* ZnWO₄ (space group No. 15), temp. 600 K: r²SCAN+rVV10 Λ_median of heat-carrying phonons 11 nm, median group velocity vg of the heat carriers 2.4 km s⁻¹, median relaxation time of heat-carrying phonons 4.7 ps
* YAuO3 (space group P21/m), at 600 K: r2SCAN meta-GGA Λ_median of heat-carrying phonons 19 nm, median group velocity vg of the heat carriers 2.7 km s⁻¹, median relaxation time of heat-carrying phonons 6.8 ps
* Y2ZnSe4 (space group Fd-3m), at 600 K: r²SCAN+rVV10 Λ_median of heat-carrying phonons 34 nm, median group velocity vg of the heat carriers 2.1 km s⁻¹, median relaxation time of heat-carrying phonons 15 ps
* Ni₂PdF₆ (space group No. 136), temp. 300 K: r²SCAN+U Λ_median of heat-carrying phonons 24 nm, median group velocity vg of the heat carriers 2.5 km s⁻¹, median relaxation time of heat-carrying phonons 8.7 ps
* Sr₂CaBi₂ (space group No. 164), temp. 300 K: r²SCAN+rVV10 Λ_median of heat-carrying phonons 19 nm, median group velocity vg of the heat carriers 1.7 km s⁻¹, median relaxation time of heat-carrying phonons 9.9 ps
* K₂CuNbS₄ (space group No. 70), temp. 300 K: r²SCAN+rVV10 Λ_median of heat-carrying phonons 6.6 nm, median group velocity vg of the heat carriers 2.0 km s⁻¹, median relaxation time of heat-carrying phonons 3.0 ps
* Ca₃GeN₃ (space group No. 148), temp. 600 K: r2SCAN meta-GGA Λ_median of heat-carrying phonons 21 nm, median group velocity vg of the heat carriers 3.7 km s⁻¹, median relaxation time of heat-carrying phonons 5.0 ps
* Sr₃Mn₂O₇ (space group No. 139), temp. 300 K: r²SCAN+U Λ_median of heat-carrying phonons 32 nm, median group velocity vg of the heat carriers 3.7 km s⁻¹, median relaxation time of heat-carrying phonons 8.8 ps